DFT results

According to r²SCAN+rVV10, a free-standing (101) film of 8 cation layers cut from polar orthorhombic (Pca21) Hf0.5Zr0.5O2 (polar axis c, Hf and Zr in alternate planes, with 4 H2O taken up on each face and 1 × (H⁺ taken off on the positive face and H⁺ added on the negative face) per 37 Å² cell) (remark: not checked against measurements) has a mean cation Bader charge QB in cation layer 7 from the positively polarised surface of 2.67 e and a mean cation Bader charge QB in cation layer 8 from the positively polarised surface of 2.67 e.
According to r²SCAN+rVV10, a substrate-free HfO2 film with a thickness of 8 cation layers, cut parallel to the (011) plane of the polar Pca21 crystal (polar axis c, 1×2 cell, with 1 × (OH⁻ added on the positive face and H⁺ added on the negative face) per 74 Å² cell) (remark: not checked against measurements) has a mean cation Bader charge QB in cation layer 7 from the positively polarised surface of 2.66 e and a mean cation Bader charge QB in cation layer 8 from the positively polarised surface of 2.60 e.
According to r²SCAN+rVV10, a free-standing (011) film of 8 cation layers cut from polar orthorhombic (Pca21) ZrO2 (polar axis c, with 3 HF taken up on each face per 38 Å² cell) (remark: not checked against measurements) has a mean cation Bader charge QB in cation layer 7 from the positively polarised surface of 2.69 e and a mean cation Bader charge QB in cation layer 8 from the positively polarised surface of 2.74 e.